At the r²SCAN level, Pt4Se3S (space group Pm-3m) shows a bulk modulus B of 150 GPa.